AgPdPtMg in Pmmm, neutral antisite Mg on the Pt sublattice (MgPt), supercell of 32 atoms / PBEsol / density of states within about 0.4 eV of the Fermi level 0.348 states/eV per atom
Ag7Au2 in P-31m / EAM (force field) / bulk modulus 110 GPa
AgPt2Ru3 in Cm / PET-OMat-S (machine-learned potential) / shear modulus (Hill average) 98.32 GPa / Young's modulus (Hill average) 256.9 GPa / Poisson's ratio (Hill average) 0.306 / longitudinal speed of sound in a polycrystal 4.878 km/s / transverse speed of sound in a polycrystal 2.577 km/s / elastic Debye temperature 347.9 K
PtSbSe (11-20) surface in P3m1, slab thickness = 7.8 Å / HSE06 / density of states within about 0.2 eV of the Fermi level 0.187 states/eV per atom
CuAg3, (110) slab, approximately 8 Å thick, {100} in cubic notation, with cadmium replacing the outermost silver / HSE06 / calculated band gap 0.00 eV
GeSi2 in P63/mmc, Mg dopant on a Si site (MgSi) (next to 4 Si), 1 out of 24 / HSE12 (remark: doubtful: the moment doesn't fit the electron count, so bands are partly filled on this k-mesh) / calculated gap between filled and empty levels 0.000 eV / net spin moment of the cell 1 μB / largest spin moment on one atom 0.085 μB
VTa3O10 in P1 / vdW-DF (remark: doubtful: it includes the strain energy of another functional's geometry) / formation energy -2.99 eV per atom
Ni2Mn (001) surface in I41/amd, slab thickness = 10.8 Å / PBEsol / density of states within about 0.2 eV of the Fermi level 1.028 states/eV per atom / largest spin moment on one atom 3.667 μB
Pt5NiAl9 in P3m1, neutral Al vacancy (site 1 of 9), 45-atom cell, from the pure elements / PET-OMAD-S (machine-learned potential) / formation energy 2.24 eV
Pt3VS2Se6, Bi dopant on a S site (Bi_S) (next to 3 Pt) in a sheet, 1 out of 6 / r²SCAN / net spin moment of the cell 2.029 μB / largest spin moment on one atom 1.207 μB
SnNi2Zr2 in P42/mnm, neutral Sn vacancy (VSn), supercell of 40 atoms / r²SCAN / mean outward shift of the defect site's first shell of neighbours -0.023 Å / largest shift of a host atom 0.079 Å
Zn6AuPd2 in P-62m, neutral Pd vacancy (VPd), supercell of 27 atoms / BLYP / density of states within about 0.4 eV of the Fermi level 0.332 states/eV per atom
CuPd5As in P4/mmm, Ge dopant on an As site (GeAs), 1 out of 4 / r2SCAN+D3(BJ)-ATM / density of states within about 0.4 eV of the Fermi level 0.568 states/eV per atom
ScCaB4 (11-20) surface in P6/mmm, slab thickness = 9.5 Å / HSE06 / work function 3.02 eV
Fe4ZrSi2 (001) surface in P42/mnm, slab thickness = 7.3 Å / r²SCAN / work function 4.54 eV
Fe4ScP2 (001) surface in P42/mnm, slab thickness = 3.5 Å / HSE06 / density of states within about 0.2 eV of the Fermi level 0.228 states/eV per atom / spin polarisation near the Fermi level -73.16 % / largest spin moment on one atom 3.002 μB
RhMnP in Pnma / PBEsol / lowest optical phonon at the zone centre (negative if imaginary) 102.3 cm⁻¹
MoTiSe4 in Cm, nanosheet, 4-layer-thick film / r2SCAN+D3(BJ) / mean distance to the nearest neighbour 2.528 Å / height between the outermost atoms 22.30 Å / mean spacing of the layers 6.326 Å
PtPd in P-6m2, (11-20) surface, 12.2 Å film / r²SCAN / surface energy 1.91 J/m²
Al3Ti, (111) slab, t ≈ 9 Å, outermost Al atoms replaced with Rh / PBEsol / mean distance to the nearest neighbour 2.564 Å / height between the outermost atoms 6.877 Å / distance from a replaced site to the nearest atom of the rest of the film 2.529 Å
Y6PAs5 in C2/m / r²SCAN / density of states within about 0.4 eV of the Fermi level 0.078 states/eV per atom
GaAl2As2Sb in Imm2, (010) surface, 18.5 Å film / HSE06 / ionization energy 5.11 eV
CaHf4S8 in R-3m, neutral Hf vacancy (site 1 of 2), 26-atom cell / r2SCAN+SOC (remark: doubtful) / density of states within about 0.4 eV of the Fermi level 0.324 states/eV per atom
Cu8AuAgHf2 in P-4m2 / MACE-MPA-0 (machine-learned potential) / volume 14.0 Å³ per atom
PtNi3Al4 in I4/mmm, (100) surface, 6.2 Å film / HSE06 / calculated band gap 0.00 eV
GaIrY2 in P4/mmm, neutral Ir vacancy (VIr), 32-atom supercell, referenced to the pure elements / PET-MAD-S 1.6 (machine-learned potential) / formation energy 1.29 eV
Ge5Si2C9 in Pm, neutral C vacancy (VC) (site 1 of 9), supercell of 32 atoms / PBEsol / density of states within about 0.4 eV of the Fermi level 0.170 states/eV per atom
Hf3Te in P1, P dopant on a Te site (PTe), 1 out of 8 / GAM / density of states within about 0.4 eV of the Fermi level 0.659 states/eV per atom
Al2NiRh, (110) slab, t ≈ 12 Å, outermost Al atoms replaced with Co / HSE06 / calculated band gap 0.00 eV
Zr3RuRh2 in P-3m1, Ti substituting for Zr (next to 5 Rh and 3 Ru), 1 in 18 / HSE06 (remark: doubtful: this method may have relaxed the cell to another structure than the given one) / density of states within about 0.4 eV of the Fermi level 0.667 states/eV per atom
PtCa2P (010) surface in Amm2, slab thickness = 8.6 Å / LDA (remark: doubtful: it includes the strain energy of another functional's geometry) / surface energy 1.00 J/m²
Co2HfB2 in I4/mmm, Rh dopant on a Co site (RhCo), 10% Rh doping / r2SCAN+SOC / density of states within about 0.4 eV of the Fermi level 0.389 states/eV per atom